Computed values

formula	space group	method	ΔHf [eV atom⁻¹]
Cs2TiMoN4	F-43m	GGA-PBE	-0.74
ReMnB	Pnma	GGA-PBE	-0.28